First-principles data

formula	system	method	Si-Ge bond length of the newly formed bond in the product [Å]	Cl-Ge bond length of the newly formed bond in the product [Å]
clean Si(001)-(2×1) with the top three layers replaced by Ge	reaction SiH2Cl2(g) → SiH2Cl* + Cl* (dissociative adsorption; the two halves go to facing atoms of two dimer rows) at whichever two nearby dimer atoms give the lowest path (bare Ge and bare Ge), 2.36 nm² surface cell	r2SCAN+rVV10	2.37	2.24